When a sheet of SnS2 (two layers, parallel, S over a deeper S) is calculated with PBE+D3(BJ), the a-axis lattice constant is 3.665 Å, the average nearest-neighbour interatomic distance is 2.583 Å, the vertical distance between the top and bottom atoms is 8.784 Å and the center-to-center interlayer distance is 5.819 Å.
When a two-dimensional crystal of Bi2Se2Te (2L, parallel orientation, Se eclipsing Se) is calculated with PBE+D3(BJ), the a-axis lattice constant is 4.197 Å, the average nearest-neighbour interatomic distance is 2.941 Å, the vertical distance between the top and bottom atoms is 18.13 Å and the center-to-center interlayer distance is 10.81 Å.